Calculated properties

Within rev-vdW-DF2, the reaction Ru(C6H6)(tmm)* + O* → Ru(tmm)* + cyclo[CH(O)CHCHCHCHCH]* on Ru(0001) (tmm: trimethylenemethane) (remark: this method puts whole depositions too far uphill) is found to have a reaction energy with each species adsorbed separately of -1.50 eV.
formation of cyclo[C(CH2CH3)CH2CH2CHCHCH]* and H* from cyclo[C(CH2CH3)CH2CH2CH2CHCH]* on the Mo(110) facet was studied in rev-vdW-DF2 (remark: not checked against measurements), where its reaction energy with each species adsorbed separately equals -0.66 eV.